Calculated properties

Formula, Space group, Case, Theory, Remark, Result
non-crystalline HfOF2, -, "reaction Hf* + F* + C2H6(g) → Hf(C2H5)* + HF(g) at a top Hf atom (originally bonded to 6 F), 1.39 nm² surface cell", RPBE//r2SCAN+rVV10, not checked against measurements; a state may be metastable; one site of one small amorphous model, ligand-uptake reaction energy 2.54 eV
Ru, "P63/mmc, No. 194", pure shear stress on the (11-22) plane in the [-1-123] direction, DFT (r2SCAN), this method missed its lab check; in r2SCAN an instability sets in before the peak, ideal shear strength τ_max (first peak of true stress vs. strain) 24.8 GPa; ratio of ideal shear strength to shear modulus 0.113
pristine GaN (10-10) facet, -, "surface Ga atom (bonded to 3 N, and to O of the adsorbate; 0.1 Å below the adsorbate-free surface's top heavy atom) beside adsorbed atomic O, coverage 1.01 × 10¹⁴ cm⁻²", r2SCAN on r2SCAN+rVV10 geometries, -, "initial-state Bader charge of Ga (no core hole) 1.64 e; Bader charge on core-ionised Ga, counting the hole's positive charge 1.92 e"
unpassivated Si(111)-2×2 with adatoms and rest atoms, -, "etch step SF4(g) → F (on 1 Si) + SF3 (on 1 Si) (SF4 breaking its S-F bond), 1.54 nm² surface cell", RPBE//r2SCAN+rVV10, not checked against measurements, intrinsic barrier from the adsorbed state 0.24 eV; ΔE_TS (relative to the separated reactants) 0.20 eV; barrier height for the reverse reaction 3.27 eV
a shorted capacitor of polar (Pca21) ZrO2 (111) between Ru(0001) electrodes, -, "8 cation planes thick, hcp Ru strained to fit the film, abrupt single-domain model, polarization counted from cubic fluorite", LDA on r2SCAN+rVV10 geometries, the same calculation in r2SCAN+rVV10 missed its lab check; includes any change in the interface's bonding, electron barrier with polarization pointing away from the electrode minus that with it pointing toward the electrode -0.23 eV
Pt(CH3)2(CO)2* + H* → Pt(CH3)(CO)2* + CH4* on Pt(111), -, -, harmonic transition-state theory on rev-vdW-DF2, this method missed its lab check on barriers, "log₁₀(k_1/s⁻¹), forward step, per site with θ = 1 for each adsorbed reactant, T = 200 °C 4.7; log₁₀(k_1/s⁻¹), forward step, per site with θ = 1 for each adsorbed reactant, T = 300 °C 6.3; log₁₀(k_1/s⁻¹), forward step, per site with θ = 1 for each adsorbed reactant, T = 400 °C 7.4"
wurtzite Al0.67Sc0.33N(0001) thin-film capacitor with its top and bottom Pt(111) electrodes shorted together, -, "8 cation planes thick, ordered alloy with zigzag chains of the rarer cation, fcc Pt strained to fit the film, abrupt single-domain model, with Sc in place of all the outermost cations at its top interface", TASK on r2SCAN+rVV10 geometries, "not checked against measurements; such voltages were far off in lab checks, mostly with the wrong sign", "V_built-in (top-electrode minus bottom-electrode electron barrier, zero electric displacement) 0.64 V"
surface-hydroxylated α-Al2O3(0001) with bridge-bonded OH at an areal density of 15.3 nm⁻², -, "band of the bend of OH bonded to two Al (the 2nd highest in wavenumber of 3 such; 2 modes per cell) at the reacting site after the step O-H* + SiMe3(NMe2) → O-SiMe3* + HNMe2, cell area 1.4 nm²", r2SCAN+rVV10, "the product may have lower forms; less sure, as it couples to atoms that were held", fraction of the band's vibrational character from the assigned motion 80 %
H/Si0.5Ge0.5(100)-(2×1) with 1 H on every dimer atom, -, "reaction Si-H* + InMe3 → Si-InMe2* + CH4 (ligand exchange on a hydrogen-ended surface), 1.22 nm² surface cell", transition-state theory on ωB97M-V//r2SCAN+rVV10 with a CCSD(T) cluster correction, not checked against measurements; one random arrangement of the alloy, "base-10 logarithm of the per-site rate (s⁻¹, per free site) of barrier crossing from the gas at 1 Torr and 100 °C -10.5; base-10 logarithm of the per-site rate (s⁻¹, per free site) of barrier crossing from the gas at 1 Torr and 200 °C -8.3; base-10 logarithm of the per-site rate (s⁻¹, per free site) of barrier crossing from the gas at 1 Torr and 300 °C -6.9; base-10 logarithm of the per-site rate (s⁻¹, per free site) of barrier crossing from the gas at 1 Torr and 400 °C -5.8; log10 k (s⁻¹) for barrier crossing from the adsorbed state, 100 °C -5.0; log10 k (s⁻¹) for barrier crossing from the adsorbed state, 200 °C -1.3"
amorphous indium-gallium oxide (1:2 In:Ga), -, pristine structure, r2SCAN ΔSCF, such values missed their lab check; a learned potential made the glass, "change in the mean O 1s − In 3d binding-energy difference relative to crystalline In2O3, highest of 8 quenched samples 0.31 eV; between-sample variability (1 s.d.) of the shift in the mean O 1s binding energy referenced to In 3d, for 8 quenched samples 0.09 eV"
the gas-phase protolysis Ti(CH3)Cl3 + H2O2 → Ti(CH3)(OOH)Cl2 + HCl, -, -, PBE0-D3(BJ)//ωB97X-D3(BJ), the same calculation in ωB97M-V missed its lab check on transition metals' reaction enthalpies, H(products) − H(reactants) at 298 K 3.6 kJ mol⁻¹
reaction Co(Me-amd)2(g) + 2 Al(CH3)3(g) → Co(s) + 2 Al(Me-amd)(CH3)2(g) + C2H6(g), -, "Me-amd: N,N'-dimethylacetamidinate", r2SCAN+rVV10//rev-vdW-DF2, "this method missed its lab check, putting depositions too far uphill", "electronic energy change of the reaction, ΔE -4.88 eV; reaction Gibbs energy at 200 °C with all gaseous species at partial pressures of 1 bar -4.35 eV; reaction Gibbs energy at 300 °C with all gaseous species at partial pressures of 1 bar -4.26 eV; reaction Gibbs energy at 400 °C with all gaseous species at partial pressures of 1 bar -4.18 eV"
unmodified nickel (111), -, "ordered monolayer of the phosphonic acid C18H39O3P (R-PO(OH)2 → RPO3* + H2, R = octadecyl), 4.81 molecules/nm², 1 per cell", BEEF-vdW on rev-vdW-DF2 geometries, not checked against measurements, "average reaction energy per adsorbate (uncoated surface and gas as reference, negative = favourable) -1.16 eV; φ (uncoated substrate) 5.28 eV"
"α-cristobalite SiO2 (101) slab, OCH3 coverage 4.9 nm⁻²", -, "etch step (*O)3Si(OCH3) + HF(g) + NH3(g) → (*O)2SiF(OCH3) + *OH + NH3(g) (HF breaking the Si-O back bond, with NH3 as the proton's relay), 1.63 nm² surface cell", r2SCAN+rVV10, this method missed its lab check on barriers; a better way to the gas may need less, "effective activation energy E_a,eff (largest rise from any state to any subsequent state, desorption included) 1.45 eV"
gaseous Ru(NH2)(hfac)(CO)2⁻, -, "doublet, anion of: amidodicarbonyl(hexafluoroacetylacetonato)ruthenium", ωB97X-D3(BJ), -, Ru partial atomic charge (Hirshfeld) 0.32 e; net charge on the amido ligand from Hirshfeld population analysis -0.33 e; Hirshfeld charge on the hexafluoroacetylacetonato ligand -0.60 e; algebraically smallest Hirshfeld charge of an individual carbon monoxide ligand -0.21 e; maximum Hirshfeld partial charge among the CO ligands -0.19 e; Hirshfeld atomic spin population of ruthenium 0.89
amorphous indium-gallium oxide (2:1 In:Ga), -, "In atom (neighbours O at 2.08, 2.14, 2.17, 2.17, 2.24 and 2.29 Å; nearest metal Ga at 3.23 Å; 2.13 Å from the defect) at an O vacancy (charge +2; the missing O was bonded to 3 In; nearest metals In at 1.8 Å, In at 2.1 Å, In at 2.5 Å, In at 3.3 Å and Ga at 3.3 Å)", HSE06 ΔSCF on r2SCAN geometries, "not checked against measurements; a learned potential made the glass; includes a lasting rearrangement of the glass; without the cell's charged background, about 0.2 eV higher per unit of positive charge", In 3d core-level shift (CLS) from the mean In binding energy in the pristine film -0.48 eV
the reaction COH* → OH* + C* on Al/Cu-terminated θ-CuAl2(101), -, -, rev-vdW-DF2, not checked against measurements; the surface itself rearranges, reaction energy at infinite separation of the adsorbed species -1.52 eV
single Rh adatom at an A-type step on Rh(111) with Bi in every other edge site, -, -, transition-state theory on PBEsol, "the same calculation in r2SCAN+rVV10 missed its lab check on barriers; the adatom is metastable, as it's lower once it enters or rearranges the surface; the added element's arrangement is assumed; the prefactor is assumed, and may be tenfold off", terrace hopping rate per path at 25 °C 2.4e+10 s⁻¹; terrace hopping rate per path at 100 °C 6.6e+10 s⁻¹
bilayer of GaSe-type In2SSe (S-In-In-Se from the bottom) in AbbA AbbA stacking, -, "stacking listed bottom to top, anions in uppercase", optB86b-vdW, not checked against measurements, "Δφ (electrostatic potential in vacuum, above minus below) 473.5 mV"
monoclinic HfO2, "P21/c, No. 14", "complex of niobium incorporated on the hafnium sublattice and sulfur incorporated on the oxygen sublattice, charge -1, spin 1, on the O site with 3 Hf at a mean 2.08 Å, about C1 symmetry, nucleus: O with 2 Hf at 2.02 to 2.05 Å and 1 Nb at 2.16 Å, 2.16 Å from the atom with the most spin", PBEsol on HSE06 geometries, "the sign means little, as η is near 1", oxygen-17 quadrupole coupling constant (QCC) -1.85 MHz
F occupying the oxygen site in amorphous 1:4:1 In-Ga-Zn oxide, -, "former O site (originally 2 × Zn at 1.96/1.98 Å, 1 × Ga at 2.02 Å, 1 × In at 2.17 Å)", hybrid DFT (HSE06), a learned potential made the glass; not checked against measurements; one site in one model, "Fermi level, counted upwards from the conduction band minimum, at which the ion takes two electrons and parts into a neutral O vacancy and a distant ion (charge +1) 0.29 eV"
Ir(111) (clean surface), -, "surface Ir atom (bonded to 9 Ir, and to Ge of the adsorbate; level with the adsorbate-free surface's top heavy atom) beside intact adsorbed GeCl4, coverage 0.98 × 10¹⁴ cm⁻²", RPBE ΔSCF on r2SCAN+rVV10 geometries, "its lab check passed, but had no case like this; partly dissociated, with a bond stretched by over 18%; at best metastable, as a reacted form is lower", "Ir 4f7/2 binding energy (referenced to the Fermi level, calibrated to one measured line) 60.52 eV; Ir 4f7/2 CLS relative to the substrate component -0.28 eV"
theta-TaN, P-6m2, "C migration by the vacancy mechanism, path: the lowest for long-range travel within one plane, on N's site, paired with a vacancy of N", DFT (PBEsol), a rival form or path lies close; a doubtful electronic state; not checked against measurements, "lowest principal component of the activation elastic dipole tensor, transition state minus the orientation average of the ground state (positive if the crystal expands) -4.6 eV; middle eigenvalue of ΔP = P_saddle − ⟨P_ground state⟩, with ⟨ ⟩ the average over orientations (positive for lattice expansion) 2.3 eV; ΔP_max, largest principal elastic dipole of the transition state after subtracting the orientation-averaged ground-state dipole (positive for dilatation of the crystal) 14.3 eV"
isolated Br atom on a free-standing pristine graphene sheet, -, -, HSE06-D3(BJ) on r2SCAN+rVV10 geometries, barely checked against measurements; may not be converged, "adsorption energy at the most favorable site (isolated-atom reference, positive if exothermic) 0.58 eV; relative energy at the most stable site, ½ Br2 reference 0.57 eV"
gas-phase ion-pair formation e⁻ + Mg(iPr)2 → Mg(iPr)⁻ + iPr⁺ + e⁻, -, -, ωB97M-V//ωB97X-D3(BJ), not checked against measurements, 0 K thermochemical limit for the reaction 8.44 eV
vacuum-separated ZrO2 (100) slab containing 6 cation planes and constructed from the nonpolar orthorhombic structure (space group Pbcn), -, "indices based on a 5.0 × 5.6 × 5.2 Å unit cell, F substituted for 1 O per 29 Å² on each face, 2 F per O removed", r2SCAN+rVV10, the same calculation in HSE06 missed its lab check; the Pbcn crystal isn't quite a minimum; the k-mesh can miss a band edge, average bulk-referenced IP of the two surfaces 9.02 eV
otherwise H-covered Ge(001)-2×1, -, "reaction CH3* + H* → CH4(g) (recombinative desorption) at facing atoms of two dimer rows (Ge-CH3 and Sn-H), 2.56 nm² cell", HSE06-D3(BJ)//r2SCAN+rVV10, r2SCAN+rVV10 missed its lab check on barriers, E_a 2.18 eV; backward barrier from the adsorbed products 1.29 eV
amorphous gallium-zinc oxide (5:1 Ga:Zn), -, "Ga atom (with a share of the trapped electrons; neighbours O at 1.85, 1.91 and 1.97 Å; nearest metal Zn at 2.51 Å; 4.21 Å from the defect) at interstitial H (charge -1; as a hydroxyl; nearest metals Ga at 2.4 Å, Ga at 2.6 Å, Zn at 2.6 Å, Ga at 2.7 Å and Zn at 2.9 Å)", HSE06 on r2SCAN geometries, such values missed their lab check; a learned potential made the glass; metals trap two of the electrons; includes a lasting rearrangement of the glass, ⁷¹Ga quadrupolar coupling constant C_Q -28.7 MHz; EFG asymmetry parameter η 0.50
vapor-phase ligand metathesis of TaHCl4 with SiH4 giving TaH2Cl3 and SiH3Cl, -, -, transition-state theory with Eckart tunneling on ωB97M-V//ωB97X-D3(BJ), not checked against measurements, log10 k_HPL at 100 °C (k in cm³/molecule/s) -26.0; log10 k_HPL at 200 °C (k in cm³/molecule/s) -23.4; log10 k_HPL at 300 °C (k in cm³/molecule/s) -21.6; log10 k_HPL at 400 °C (k in cm³/molecule/s) -20.4
Si2V, "P6222, No. 180", "freestanding (0001) thin film (t = 1.9 nm), at 300 K, for charge transport in the [10-10] direction in a slab of 9 atomic planes", PBEsol on rescaled r2SCAN geometries, not checked against measurements, ballistic conductance per unit width for a Fermi level shift of -0.2 eV 8.28 G₀/nm; ballistic conductance per unit width for a Fermi level shift of -0.1 eV 8.03 G₀/nm; ballistic conductance per unit width for a Fermi level shift of +0.1 eV 8.37 G₀/nm; ballistic conductance per unit width for a Fermi level shift of +0.2 eV 7.81 G₀/nm
amorphous indium gallium zinc oxide with an atomic ratio of In:Ga:Zn = 5:1:3, -, "Zn atom (bonded to 4 O at 1.84 to 2.05 Å), quenched structure 6, no defects", LAK on r2SCAN geometries, such values missed their lab check; a learned potential made the glass, ⁶⁷Zn C_Q -26.5 MHz
non-crystalline HfO2 on top of a single MoS2 monolayer, -, "O vacancy (charge 0; 1.1 Å into the amorphous HfO2 from the interface; nearest its centre are S at 0.6 Å, Hf at 2.0 Å and Hf at 2.3 Å) in a stack", PBEsol on HSE06+D3(BJ) geometries, atoms' shifts narrowly missed their lab check; one small model of the interface; includes a wider rearrangement of the stack; atoms move off their sites, "initial-state S 2p BE with the defect minus that without it, for one atom 0.6 Å from the defect center -2.47 eV; initial-state Hf 4f BE with the defect minus that without it, for one atom 2.0 Å from the defect center 0.29 eV; initial-state Hf 4f BE with the defect minus that without it, for one atom 2.3 Å from the defect center 0.24 eV; initial-state O 1s BE with the defect minus that without it, for one atom 2.6 Å from the defect center 0.05 eV; initial-state O 1s BE with the defect minus that without it, for one atom 2.8 Å from the defect center 0.20 eV; initial-state Hf 4f BE with the defect minus that without it, for one atom 2.8 Å from the defect center 0.06 eV"